{"compound": "aqueous conversion of [Mo(C6H4O2)(OH)2(H2O)2] (distorted octahedral, triplet, ligand bound by 2 phenolic O) to [MoO(C6H4O2)(H2O)2] (square pyramidal, singlet, ligand bound by 2 phenolic O)", "system": "balanced by liquid water; ligand, in any protonation state: catecholate", "method": "PBE0-D3(BJ)/SMD//B3LYP-D4 with no outer waters", "remark": "not checked against measurements", "standard free energy change ΔG° at 25 °C [kJ/mol]": 24.0}
{"compound": "aqueous conversion of [Y(C3H2O4)(OH)(H2O)4] (pentagonal bipyramidal, singlet, ligand bound by 2 carboxyl O) to [Y(C3H2O4)(OH)(H2O)5] (dodecahedral, singlet, ligand bound by 2 carboxyl O)", "system": "balanced by liquid water; ligand, in any protonation state: malonate", "method": "PBE0-D3(BJ)/SMD//B3LYP-D4 with no outer waters", "remark": "not checked against measurements", "standard free energy change ΔG° at 25 °C [kJ/mol]": 18.9}
{"compound": "the aqueous conversion of [Bi(NO3)2(H2O)4]⁺ (distorted dodecahedral, singlet, ligand bound by 4 O) to [Bi(NO3)2(H2O)6]⁺ (dodecahedral, singlet, ligand bound by 2 O)", "system": "balanced by liquid water; ligand, in any protonation state: nitrate", "method": "r2SCAN-D4/SMD//B3LYP-D4 with no outer waters", "remark": "not checked against measurements", "standard free energy change ΔG° at 25 °C [kJ/mol]": 6.5}
{"compound": "aqueous conversion of [TiO(C9H7NO)(H2O)4]²⁺ (distorted octahedral, singlet, ligand bound by 1 phenolic O, protonated at ring N) to [Ti(C9H7NO)(OH)2(H2O)3]²⁺ (octahedral, singlet, ligand bound by 1 phenolic O, protonated at ring N)", "system": "balanced by liquid water; ligand, in any protonation state: 8-hydroxyquinolinate", "method": "r2SCAN-D4/SMD//B3LYP-D4 with no outer waters", "remark": "not checked against measurements", "standard free energy change ΔG° at 25 °C [kJ/mol]": -16.9}